Computed values

HSE06 hybrid DFT gives orthorhombic TaWIr$_3$Co$_3$ (Amm2) (under 20 GPa pressure) a total magnetic moment per atom of 0.40 μB/atom.

r2SCAN meta-GGA gives rhombohedral Zr$_4$Ir$_2$Co (R$\bar{3}$m) a total magnetic moment per atom of 0.18 μB/atom.

M05-2X gives trigonal AgNiRhCl$_6$ (P$\bar{3}$1m) a total magnetic moment per atom of 0.22 μB/atom.

LAK gives BiVCl6 (R-3) a total magnetic moment per atom of 0.25 μB/atom.

r2SCAN+rVV10 gives Sn2MnSe3S3 (Cm) (+1% biaxial strain in the (001) plane) a total magnetic moment per atom of 0.33 μB/atom.

r2SCAN+SOC predicts that BaSc2FeO6 (R-3) has a total magnetic moment per atom of 0.20 μB/atom.

GGA-PBEsol predicts that hexagonal U$_3$O$_8$ (starting from the Amm2 structure) has a total magnetic moment per atom of 0.18 μB/atom.

HSE06 hybrid DFT gives Ca2CrO4 (I4/mmm) (spins ferromagnetic) a total magnetic moment per atom of 0.29 μB/atom.

GGA-PBEsol gives rhombohedral FePdF$_6$ (R$\bar{3}$) a total magnetic moment per atom of 0.50 μB/atom.

PBEsol+SOC predicts that cubic Mn$_3$Sn (Fm$\bar{3}$m) (-4.5% [001] uniaxial strain, lateral dimensions fixed) (remark: not the ground state; doubtful) has a total magnetic moment per atom of 0.25 μB/atom.

r2SCAN meta-GGA predicts that tetragonal USn$_3$ (P4/mmm) (+3% (110) biaxial strain) has a total magnetic moment per atom of 0.00 μB/atom.

BLYP predicts that cubic HfFeCd$_4$ (F$\bar{4}$3m) (remark: not the ground state) has a total magnetic moment per atom of 0.24 μB/atom.

MN15-L gives tetragonal Ti$_4$VSn$_3$ (I4/mmm) a total magnetic moment per atom of 0.01 μB/atom.

HSE06 hybrid DFT predicts that monoclinic Co$_4$PdCu (Cm) has a total magnetic moment per atom of 1.40 μB/atom.

GAM predicts that orthorhombic Ni$_5$Cu$_3$ (Cmmm) has a total magnetic moment per atom of 0.33 μB/atom.

mBJ predicts that Sr2Cu2Cr2TeS5 (Pm) has a total magnetic moment per atom of 0.50 μB/atom.

GGA-PBEsol gives monoclinic Sc$_3$CoRh$_2$Pt$_6$ (C2/m) (-1.2% (001) biaxial strain) a total magnetic moment per atom of 0.14 μB/atom.

HSE06 hybrid DFT gives trigonal InMnGaCl$_6$ (P312) (alternating spin-up and spin-down (0001) planes) a total magnetic moment per atom of 0.00 μB/atom.

GGA-PBEsol gives orthorhombic Y$_2$ErZn$_6$Al$_6$ (Fmmm) a total magnetic moment per atom of 0.17 μB/atom.

PBEsol+SOC predicts that tetragonal MnZn$_2$ (P4/mmm) (remark: not the ground state) has a total magnetic moment per atom of 0.90 μB/atom.

vdW-DF-C09 predicts that cubic TaFe$_4$Au (F$\bar{4}$3m) has a total magnetic moment per atom of 1.03 μB/atom.

GGA-PBEsol gives cubic VNbFe$_4$ (F$\bar{4}$3m) (remark: doubtful: two programs disagree under PBEsol) a total magnetic moment per atom of 0.41 μB/atom.

HSE06 hybrid DFT predicts that tetragonal Sc$_5$Co$_4$Pb (P4/mmm) (remark: doubtful: it relaxed to a cell whose proportions differ from the given one's by over 8%) has a total magnetic moment per atom of 0.21 μB/atom.

r2SCAN+rVV10 predicts that VCrCl4I2 (C2/m) (remark: not the ground state) has a total magnetic moment per atom of 0.62 μB/atom.